DFT results

Bi3InS6 (R3m)
functional: r2SCAN+rVV10 shifted to the HSE06 gap
calculated onset above band gap: 0.48 eV
onset of direct absorption at 10 per μm: 2.38 eV
direct absorption at 589 nm: 2.2 per μm
efficiency of an ideal solar cell 0.5 μm thick by direct absorption: 20.6 %

Tl3Cd2I7 (Pbam)
functional: r2SCAN+rVV10 shifted to the HSE06 gap
calculated onset above band gap: 0.74 eV
onset of direct absorption at 10 per μm: 3.78 eV
direct absorption at 589 nm: 0.00 per μm
efficiency of an ideal solar cell 0.5 μm thick by direct absorption: 2.8 %

Cd2P3Cl (C2/c)
functional: r2SCAN shifted to the HSE06 gap
calculated onset above band gap: 0.63 eV
onset of direct absorption at 10 per μm: 2.99 eV
direct absorption at 589 nm: 0.00 per μm
efficiency of an ideal solar cell 0.5 μm thick by direct absorption: 9.1 %

LiAuC2 (P-6m2)
functional: r2SCAN shifted to the HSE06 gap
calculated onset above band gap: 0.65 eV
onset of direct absorption at 10 per μm: 2.94 eV
direct absorption at 589 nm: 0.00 per μm
efficiency of an ideal solar cell 0.5 μm thick by direct absorption: 6.1 %

BaSrNH (R3m)
functional: r2SCAN shifted to the HSE06 gap
calculated onset above band gap: 0.11 eV
onset of direct absorption at 10 per μm: 2.98 eV
direct absorption at 589 nm: 0.00 per μm
efficiency of an ideal solar cell 0.5 μm thick by direct absorption: 8.7 %

chalcopyrite CuInTe2
functional: r2SCAN+rVV10 shifted to the HSE06 gap
calculated onset above band gap: 0.03 eV
onset of direct absorption at 10 per μm: 2.00 eV
direct absorption at 589 nm: 15 per μm
efficiency of an ideal solar cell 0.5 μm thick by direct absorption: 30.2 %

ordered Mg0.25Zn0.75Te (I-42m)
functional: r2SCAN+rVV10 shifted to the HSE06 gap
calculated onset above band gap: 0.03 eV
onset of direct absorption at 10 per μm: 3.47 eV
direct absorption at 589 nm: 0.00 per μm
efficiency of an ideal solar cell 0.5 μm thick by direct absorption: 12.1 %

CsVPS5 (P-1)
functional: r2SCAN+rVV10 shifted to the HSE06 gap
calculated onset above band gap: 0.10 eV
onset of direct absorption at 10 per μm: 1.69 eV
direct absorption at 589 nm: 3.3 per μm
efficiency of an ideal solar cell 0.5 μm thick by direct absorption: 27.8 %

Ba2CdUS6 (C2/m)
functional: r2SCAN+rVV10 shifted to the HSE06 gap
calculated onset above band gap: 0.50 eV
onset of direct absorption at 10 per μm: 2.55 eV
direct absorption at 589 nm: 0.068 per μm
efficiency of an ideal solar cell 0.5 μm thick by direct absorption: 12.8 %

Cs3RbZn2Ge2 (Pm)
functional: r2SCAN shifted to the HSE06 gap
calculated onset above band gap: 0.13 eV
onset of direct absorption at 10 per μm: 1.54 eV
direct absorption at 589 nm: 34 per μm
efficiency of an ideal solar cell 0.5 μm thick by direct absorption: 24.8 %

Mn2CrO4 (C2/c)
functional: r2SCAN+U shifted to the HSE06 gap
calculated onset above band gap: 0.09 eV
onset of direct absorption at 10 per μm: 3.52 eV
direct absorption at 589 nm: 0.00 per μm
efficiency of an ideal solar cell 0.5 μm thick by direct absorption: 7.9 %

Rb2WBr2F4 (I4/mmm)
functional: r2SCAN+U+rVV10 shifted to the HSE06 gap
calculated onset above band gap: 1.38 eV
onset of direct absorption at 10 per μm: 5.38 eV
direct absorption at 589 nm: 0.00 per μm
efficiency of an ideal solar cell 0.5 μm thick by direct absorption: 0.2 %

SrLa3Ti4O12 (P1)
functional: r2SCAN+U shifted to the HSE06 gap
calculated onset above band gap: 0.15 eV
onset of direct absorption at 10 per μm: 1.77 eV
direct absorption at 589 nm: 34 per μm
efficiency of an ideal solar cell 0.5 μm thick by direct absorption: 25.4 %

K5CuO2(CO3) (Aem2)
functional: r2SCAN shifted to the HSE06 gap
calculated onset above band gap: 0.35 eV
onset of direct absorption at 10 per μm: 4.20 eV
direct absorption at 589 nm: 0.00 per μm
efficiency of an ideal solar cell 0.5 μm thick by direct absorption: 3.6 %

Ba2CmF8 (C2/m)
functional: r2SCAN shifted to the HSE06 gap
calculated onset above band gap: 0.47 eV
onset of direct absorption at 10 per μm: 2.70 eV
direct absorption at 589 nm: 0.00 per μm
efficiency of an ideal solar cell 0.5 μm thick by direct absorption: 13.1 %

ordered Ba0.5Sr2.5As2 (C2/m)
functional: r2SCAN+rVV10 shifted to the HSE06 gap
calculated onset above band gap: 0.41 eV
onset of direct absorption at 10 per μm: 1.93 eV
direct absorption at 589 nm: 17 per μm
efficiency of an ideal solar cell 0.5 μm thick by direct absorption: 11.4 %